At the GGA-PBEsol level, Nb4CoSi in P4/mcc shows a bulk modulus of 205 GPa.